{"compound": "B2 Fe1 O6 Sn1", "space_group": "P-1", "system": "at T = 600 K", "method": "r2SCAN+U", "median mean free path (MFP) of heat-conducting phonons [nm]": 20, "median velocity of the phonons responsible for heat conduction [km/s]": 3.6, "median lifetime of heat-carrying phonons [ps]": 5.1}